Simulation summary

Calculations on interfacial Si in the Rh(111)/SiO2(0001) coincidence interface (crystalline SiO2, α-quartz structure, O-terminated) (1 solute per 0.81 nm², 13:4 surface unit cell match, twist angle 13.9°, SiO2 strain -1.5% and -1.5%) with DFT (r2SCAN) (remark: not checked against measurements; an idealized interface, with no sites tried inside the SiO2; may depend strongly on the coverage) yield an E_seg,min (from a bulk Rh substitutional site, negative if bound) of -2.99 eV.

With DFT (r2SCAN), we obtain for Ru solute atom in the Σ9 (221)/[1-10] symmetric tilt GB of face-centred cubic Rh (Rh substitutional site, 0.6 Å off the boundary plane, 1 solute/0.87 nm²) (remark: this method missed its lab check) a segregation energy relative to a substitutional site in bulk Rh (negative = favorable segregation) of -0.01 eV.

Calculations on Co at the coincidence interface of Rh(111) with N-terminated WC-type TaN(0001) (substituting on the most open Rh site, one solute atom per 1.00 nm², matched at 16:13 surface cells, rotated by 13.9°, TaN strained by 1.5% and 1.5%) with DFT (r2SCAN) (remark: not checked against measurements; an idealized interface, with no sites tried inside the TaN) yield a segregation energy relative to a substitutional site in bulk Rh (negative = favorable segregation) of -0.09 eV.

With DFT (r2SCAN), we obtain for Zn at the coincidence interface of Rh(111) with TiN(001) (one solute atom per 1.00 nm², matched at 16:11 surface cells, rotated by 4.3°, TiN strained by 2.4% and -0.8%) (remark: not checked against measurements; an idealized interface, with no sites tried inside the TiN) an E_seg,min (from a bulk Rh substitutional site, negative if bound) of -0.20 eV.

Calculations on Mg at the Rh(111)/bcc Ta(110) coincidence interface (Γ = 1/0.75 atoms/nm², 6:5 interface supercell, twisted by 19.5°, Ta lattice strained -0.4% and -2.4%) with RPBE (remark: not checked against measurements; an idealized interface, with no sites tried inside the Ta) yield an E_seg,min (from a bulk Rh substitutional site, negative if bound) of -0.16 eV.

Calculations on Ni at the coincidence boundary between Rh (111) and hexagonal wurtzite AlN (000-1) terminated by N (substituting at the most open Rh lattice site, areal density one solute per 0.75 nm², 4:3 cell matching, rotation angle 30°, AlN in-plane strains of -0.1% and -0.1%) with DFT (r2SCAN) (remark: not checked against measurements; an idealized interface, with no sites tried inside the AlN) yield a segregation energy relative to a substitutional site in bulk Rh (negative = favorable segregation) of -0.37 eV.

Calculations on Ta at the Rh(111)/β-Si3N4(0001) coincidence interface (1 solute per 1.56 nm², 25:3 surface unit cell match, twist angle 30°, Si3N4 strain 2% and 2%) with DFT (r2SCAN) (remark: not checked against measurements; an idealized interface, with no sites tried inside the Si3N4) yield an E_seg,min (from a bulk Rh substitutional site, negative if bound) of -0.55 eV.

Calculations on V at the Rh(111)/α-Al2O3(0001) coincidence interface with Al-terminated α-Al2O3 (substituting at the most open Rh lattice site, areal density one solute per 0.75 nm², 3:1 cell matching, rotation angle 30°, Al2O3 in-plane strains of -2.2% and -2.2%) with DFT (r2SCAN) (remark: not checked against measurements; an idealized interface, with no sites tried inside the Al2O3; the cell's two interfaces act on each other across the thin layer; the host has moments that may be an artifact) yield a segregation energy relative to a substitutional site in bulk Rh (negative = favorable segregation) of -0.23 eV.